PBEsol gives the band of the antisymmetric N-C stretch of CH3 bonded to N (one mode per cell) at the reacting site after the step N-H* + Mo(NtBu)2(NMe2)2 → N-Mo(NtBu)2(NMe2)* + HNMe2 on β-Si3N4(0001) with 6.0 NH2 and 6.0 NH per nm² (1.5 nm² cell) (remark: such values missed their lab check in r2SCAN+rVV10; the product may have lower forms) a wave number (harmonic) of 1179 cm⁻¹.
PBEsol gives the band of the Si-O stretch of OH bonded to Ru and Si (mixed with the Si-O stretch of OH bonded to Si; one mode per cell) at the reacting site before the step O-H* + O-Ru(C5H5)* → (O)2Ru* + CpH (earlier: RuCp2 binds at O-H and loses Cp as CpH) on amorphous SiO2 with 4.1 OH/nm² (1.5 nm² per periodic cell) (remark: such values missed their lab check in r2SCAN+rVV10; one small patch, and a learned potential made the glass) a wave number (harmonic) of 898 cm⁻¹.
r2SCAN+rVV10 predicts that the band of the rock of CH3 bonded to three Mo (the higher in wavenumber of 2 such; one mode per cell) at the reacting site after the step NMe2* → NMe* + CH3* (earlier: NMe2 is adsorbed alone) on clean Mo(110) (1.1 nm² per periodic cell) (remark: such values missed their lab check in r2SCAN+rVV10; the product may have lower forms) has a wave number (harmonic) of 577 cm⁻¹ and a harmonic wavenumber with deuterium substituted for hydrogen of 431 cm⁻¹.
r2SCAN gives substitutional Be on the Ga site (BeGa) in zinc blende gallium(III) phosphide [F-43m, No. 216] (charge -1, Td symmetry, local vibrational mode: the 3rd highest of 3, mostly of atoms other than the defect's Be, 3-fold degenerate, in a phonon gap) (remark: its lab check passed, but had no case like this) a wave number within the harmonic approximation of 286 cm⁻¹ and an ω_harm (64-site cell, 1 k-point) of 288 cm⁻¹.
r2SCAN+rVV10 predicts that the band of the rock of GeH2 bonded to two Ge (mixed with the rock of GeH2 bonded to Ge; one mode per cell) at the reacting site after the step Ge2H6(g) → Ge2H5* + H* (at neighbouring atoms of two dimers in one row (bare Si and bare Ge)) on (2×1) reconstruction of clean Si(001) (2.4 nm² per periodic cell) (remark: the product may have lower forms; less sure, as it couples to atoms that were held) has a wave number (harmonic) of 330 cm⁻¹ and a harmonic wavenumber with deuterium substituted for hydrogen of 240 cm⁻¹.
PBEsol gives the band of the antisymmetric C-H stretch of CH3 bonded to Ga (2 modes per cell) at the reacting site after the step O-GaMe2* + H2O → O-GaMe(OH)* + CH4 (earlier: GaMe3 binds at O-H and loses Me as CH4) on amorphous InGaZnO4 with 6.9 OH per nm² (1.2 nm² cell) (remark: such values missed their lab check in r2SCAN+rVV10; one small patch, and a learned potential made the glass; the product may have lower forms) an intensity-weighted harmonic frequency ΣI_iω_i/ΣI_i of 3068 cm⁻¹.
r2SCAN+rVV10 gives the band of the antisymmetric Hf-O stretch of O bonded to Hf and three La (mixed with the antisymmetric La-O stretch of O bonded to Hf and three La; one mode per cell) at the reacting site after the step O-H* + O-HfCl3* → (O)2HfCl2* + HCl (earlier: HfCl4 binds at O-H and loses Cl as HCl) on hydroxyl-terminated hexagonal La2O3(0001) with a surface OH density of 10.0 nm⁻² (1.2 nm² per periodic cell) (remark: such values missed their lab check in r2SCAN+rVV10; one of several forms of this termination; the product may have lower forms; less sure, as it couples to atoms that were held) a wave number (harmonic) of 530 cm⁻¹ and a harmonic wavenumber with deuterium substituted for hydrogen of 529 cm⁻¹.
rev-vdW-DF2 gives the band of the bend of CH bonded to two C, Ir and Pt (mixed with the rock of CH2 bonded to C and Ir; the 5th highest in wavenumber of 5 such; 3 modes per cell) at the reacting site after the step Pt(MeCp)Me3 → C9H15Pt* + H* (Pt(MeCp)Me3 dissociates at a C-H bond of the ring's methyl) on clean Ir(111) (1.0 nm² per periodic cell) (remark: such values missed their lab check in r2SCAN+rVV10; the product may have lower forms) an intensity-weighted harmonic frequency ΣI_iω_i/ΣI_i of 784 cm⁻¹.
r2SCAN gives As on Si's site next to interstitial C in 4H-SiC [P63mc] (4H polytype, charge -1, C1 symmetry, local vibrational mode: the 2nd highest of 2) a wave number within the harmonic approximation of 1018 cm⁻¹, a harmonic LVM frequency (defect carbon as ¹³C instead of ¹²C) of 1000 cm⁻¹ and a harmonic vibrational frequency with carbon-13 substituted for carbon-12 at a neighboring site 1.45 Å from the defect's carbon atom of 1006 cm⁻¹.
RPBE at r2SCAN's lattice predicts that a Si–Zn defect pair (SiGa–ZnGa) in beta-gallium(III) oxide (charge 0, at a 4-fold site of Ga, C1 symmetry, local vibrational mode: the highest of 4, mainly a stretch of O-Si) (remark: its lab check passed, but had no case like this) has a wave number within the harmonic approximation of 925 cm⁻¹.
PBEsol gives the band of the O-H stretch of OH bonded to two Hf (3 modes per cell) at the reacting site before the step O-H* + O-Hf(OH)3* → (O)2Hf(OH)2* + H2O (earlier: HfCl4 binds at O-H and loses Cl as HCl, then H2O replaces the grafted group's Cl with OH, releasing HCl (three times)) on hydroxylated m-HfO2(-111) surface (OH coverage: 2.3 nm⁻² terminal, 2.3 nm⁻² bridging) (1.3 nm² per periodic cell) (remark: such values missed their lab check in r2SCAN+rVV10) an intensity-weighted harmonic frequency ΣI_iω_i/ΣI_i of 3586 cm⁻¹.
RPBE at r2SCAN's lattice predicts that N on O's site next to Si on Y's site in cubic Y2O3 [Ia-3] (charge +4, C1 symmetry, local vibrational mode: the 3rd highest of 6) (remark: its lab check passed, but had no case like this) has a wave number within the harmonic approximation of 849 cm⁻¹.
PBEsol at r2SCAN's lattice predicts that substitutional B on the Ge site (BGe) in quartz-type germania (charge -1, C2 symmetry, local vibrational mode: the 2nd highest of 4, in a phonon gap) (remark: its lab check passed, but had no case like this) has a wave number within the harmonic approximation of 764 cm⁻¹.
RPBE at r2SCAN's lattice gives a N–Sc defect pair (NO–ScHf) in HfZrO4 (HZO) [Pc, No. 7] (polar orthorhombic phase, Hf and Zr in alternate (001) planes, charge +1, at a 3-fold site of O, C1 symmetry, local vibrational mode: the only one, mainly a stretch of O-N) (remark: its lab check passed, but had no case like this) a wave number within the harmonic approximation of 943 cm⁻¹.
HSE06 at r2SCAN's lattice predicts that a Nb–H defect pair (Nb(Zr)–H(i)) in monoclinic zirconium dioxide [P21/c, No. 14] (charge +1, C1 symmetry, local vibrational mode: the highest of 2, mainly a stretch of O-H) has a wave number within the harmonic approximation of 3546 cm⁻¹.
r2SCAN predicts that a H interstitial (H(i)) in cuprite (copper(I) oxide) (charge +1, Cs symmetry, further mode above the host's phonon bands: the only one, largest on an O with 4 Cu and 1 H as neighbours) (remark: the structure may be metastable in r2SCAN) has a wave number within the harmonic approximation of 681 cm⁻¹.
RPBE at r2SCAN's lattice predicts that interstitial C in C [Fd-3m] (charge -1, D2 but nearly D2d symmetry, local vibrational mode: the 2nd highest of 2) has a wave number within the harmonic approximation of 1575 cm⁻¹.
r2SCAN gives Zn on Ga's site next to interstitial H in CuAu-I ordered InGaAs2 [P-4m2] (In and Ga in alternate (001) planes (the real alloy is mostly random), charge 0, Cs symmetry, local vibrational mode: the highest of 3, mainly a stretch of As-H) a wave number within the harmonic approximation of 2104 cm⁻¹, an ω_harm (64-site cell, 1 k-point) of 2106 cm⁻¹ and a harmonic frequency with the defect's H replaced by D of 1497 cm⁻¹.
PBEsol at r2SCAN's lattice predicts that a Si–vacancy defect pair (SiGa–VAs) in zinc blende gallium(III) arsenide (charge 0, Cs symmetry, local vibrational mode: the 2nd highest of 3) has an ω_harm (64-site cell, 1 k-point) of 314 cm⁻¹.
r2SCAN+rVV10 predicts that a gain peak (mostly the antisymmetric C-H stretch of CH3 bonded to Si) in the infrared difference spectrum (after less before, reacting groups only, field normal to the surface, 20 cm-1 line width) of the step O-H* + SiMe3(NMe2) → O-SiMe3* + HNMe2 on AlN(10-10) passivated with one OH group on every outermost Al and one H atom on every outermost N (0.9 nm² per periodic cell) (remark: the product may have lower forms) has a wave number (harmonic) of 3083 cm⁻¹.
PBEsol gives the band of the Mo-Ge stretch of Ge bonded to three Ge and Mo (mixed with the motion of the slab's own bonds; one mode per cell) at the reacting site after the step MoO2Cl* → MoO2* + Cl* (earlier: MoO2Cl2 dissociates at its bond to Cl) on p(2×2) buckled-dimer reconstruction of clean Ge(100) (1.3 nm² per periodic cell) (remark: the product may have lower forms) a wave number (harmonic) of 314 cm⁻¹.
PBEsol predicts that the band of the antisymmetric C-H stretch of CH3 bonded to Si (6 modes per cell) at the reacting site after the step O-H* + SiMe3(NMe2) → O-SiMe3* + HNMe2 on surface-hydroxylated α-Al2O3(1-102) with both non-bridging (4.1 nm⁻²) and bridging (4.1 nm⁻²) OH (1.2 nm² per periodic cell) (remark: such values missed their lab check in r2SCAN+rVV10; the product may have lower forms) has an intensity-weighted harmonic frequency ΣI_iω_i/ΣI_i of 3016 cm⁻¹.
r2SCAN predicts that an As–Be defect pair (As(N)–Be(i)) in alpha-gallium(III) nitride (charge +2, Cs symmetry, local vibrational mode: the highest of 7) (remark: may lie within the host's longitudinal optical band) has a wave number within the harmonic approximation of 781 cm⁻¹.
RPBE gives N on S's site next to Nb on Mo's site in 2H-MoS2 [P63/mmc] (2H polytype, at the measured lattice, charge -1, Cs symmetry, local vibrational mode: the 2nd highest of 4) a wave number within the harmonic approximation of 561 cm⁻¹.